{"compound": "ordered Ga₀.₅Al₀.₅Sb", "space_group": "P4̄m2, no. 115", "method": "r2SCAN", "density [g/cm³]": 4.84, "energy above competing phases [meV/atom]": 3, "cohesive energy [eV/atom]": 3.12}
{"compound": "delafossite CuRhO₂", "method": "r2SCAN", "density [g/cm³]": 7.04, "energy above competing phases [meV/atom]": -36, "cohesive energy [eV/atom]": 4.56}
{"compound": "Si3O6At", "space_group": "C2/m", "method": "r2SCAN", "density [g/cm³]": 3.29, "energy above competing phases [meV/atom]": 37}
{"compound": "Tl2CdSiTe4", "space_group": "I-42m", "method": "r2SCAN", "density [g/cm³]": 6.72, "energy above competing phases [meV/atom]": -7, "cohesive energy [eV/atom]": 2.74, "measured": "density 7.075 g/cm³ (tetragonal, X-ray density)"}